formula, space group, system, functional, remark, result, experiment
MgO (magnesia), P4/mmm, -, rev-vdW-DF2, -, reciprocal of the direction-averaged inverse hole effective mass 2.647 mₑ, -
barium strontium tin oxide BaSr2Sn3O9, P4/mmm, -, PBEsol, doubtful, reciprocal of the direction-averaged inverse hole effective mass 1.066 mₑ, -
Pb7SSe3Te3, Cm, -, PBEsol, doubtful: the gap is so narrow that the bands may be inverted, reciprocal of the direction-averaged inverse hole effective mass 0.109 mₑ, -
ZrGeO4 (zirconium orthogermanate), R-3m, -, PBEsol, doubtful, reciprocal of the direction-averaged inverse hole effective mass 2.470 mₑ, -
Ga2AlBN4, Cm, pressure: 3 GPa, r²SCAN, doubtful, reciprocal of the direction-averaged inverse hole effective mass 0.753 mₑ, -
Zn2SnGeO6, R3, (10-10) in-plane biaxial strain of +0.75%, PBEsol, -, reciprocal of the direction-averaged inverse hole effective mass 2.569 mₑ; strain energy 1.074 meV atom⁻¹; ⟨σ∥⟩ (tension positive) 2.446 GPa, -
10H-zinc(II) sulfide, -, under uniaxial strain of -2% in the [1-100] direction, PBEsol, -, reciprocal of the direction-averaged inverse hole effective mass 0.398 mₑ; strain energy 2.490 meV atom⁻¹; uniaxial stress σ (positive in tension) -1.878 GPa, unstrained ZnS (phase not stated): hole mass 0.59 m_e
strontium hafnium lead oxide Sr2HfPbO6, I4/m, -, WC, doubtful, reciprocal of the direction-averaged inverse hole effective mass 1.389 mₑ, -
lead aluminum hafnium oxide PbAl2HfO6, I-42m, -, r²SCAN, -, reciprocal of the direction-averaged inverse hole effective mass 0.765 mₑ, -
cesium rubidium tin chloride CsRbSn2Cl6, P4/mmm, -, PBE, -, reciprocal of the direction-averaged inverse hole effective mass 0.112 mₑ, -
Ga4Al2P5As, Cm, (001) in-plane biaxial strain of +1%, r²SCAN, -, reciprocal of the direction-averaged inverse hole effective mass 0.317 mₑ, -
HfSiO4 (hafnium orthosilicate), Fmmm, "[010] axis strained by -2.4%, remaining dimensions unchanged", optB88-vdW, -, reciprocal of the direction-averaged inverse hole effective mass 1.820 mₑ, -
Sc2AsPO8, I-4m2, "+1.5% biaxial strain in the (001) plane, other dimensions held", r²SCAN, -, reciprocal of the direction-averaged inverse hole effective mass 3.387 mₑ; strain energy 4.242 meV atom⁻¹; ⟨σ∥⟩ (tension positive) 4.480 GPa, -
YInN2, R-3m, -, WC, -, reciprocal of the direction-averaged inverse hole effective mass 0.427 mₑ, -
Sr6SiGeO2, Pmma, (001) in-plane biaxial strain of +1.6%, PBE, doubtful: the gap is so narrow that the bands may be inverted, reciprocal of the direction-averaged inverse hole effective mass 0.113 mₑ, -
ZnSiO3 (zinc metasilicate), Pnma, -, revPBE+D3(BJ), -, reciprocal of the direction-averaged inverse hole effective mass 2.015 mₑ, -